r2SCAN meta-GGA predicts that monoclinic Ti3Sc2Ge4 [P2_1/c] has a closest Ti–Ge contact distance of 2.55 Å and a closest Sc–Ge contact distance of 2.74 Å. r2SCAN+rVV10 gives monoclinic PtPdSe4 [C2/m] a closest Pt–Se contact distance of 2.51 Å and a closest Pd–Se contact distance of 2.52 Å. r2SCAN meta-GGA predicts that orthorhombic ZnNbTa [Cmmm] has a closest Ta–Zn contact distance of 2.75 Å, a closest Nb–Zn contact distance of 2.81 Å and a smallest tantalum–tantalum separation d_min of 2.81 Å. r2SCAN meta-GGA gives PuB2C [R-3m] a closest B–C contact distance of 1.49 Å and a closest Pu–C contact distance of 2.47 Å. r2SCAN meta-GGA predicts that tetragonal Rh5ScCa2B2 [P4/mbm] has a closest Rh–B contact distance of 2.19 Å, a closest Sc–Rh contact distance of 2.78 Å and a closest Ca–B contact distance of 2.80 Å. r2SCAN meta-GGA predicts that CaAgAu [Pnma] has a closest Ag–Au contact distance of 2.81 Å and a closest Ca–Au contact distance of 3.06 Å. r2SCAN+rVV10 predicts that monoclinic mercury(I) perrhenate (HgReO4) [P2_1/c] has a closest Re–O contact distance of 1.72 Å and a closest Hg–O contact distance of 2.23 Å. r2SCAN meta-GGA gives tetragonal Rh4SrSb2 [P4_2/mnm] a closest Rh–Sb contact distance of 2.64 Å and a closest Sr–Sb contact distance of 3.13 Å. r2SCAN meta-GGA predicts that AcAlV2O8 [P-3m1] has a closest V–O contact distance of 1.67 Å, a closest Al–O contact distance of 1.88 Å and a closest Ac–O contact distance of 2.63 Å. r2SCAN+U predicts that monoclinic CaV2HP3O12 [P2_1/c] has a closest H–O contact distance of 1.01 Å, a closest P–O contact distance of 1.49 Å, a closest V–O contact distance of 1.94 Å and a closest Ca–O contact distance of 2.36 Å. r2SCAN+rVV10 gives trigonal BiAg2Cs3Br8 [P-3m1] a closest Ag–Br contact distance of 2.49 Å, a closest Bi–Br contact distance of 2.84 Å and a closest Cs–Br contact distance of 3.36 Å. r2SCAN meta-GGA predicts that Y3Mg4Cu2 [C2/m] has a closest Mg–Cu contact distance of 2.64 Å, a closest Y–Cu contact distance of 2.80 Å and a smallest magnesium–magnesium separation d_min of 2.95 Å.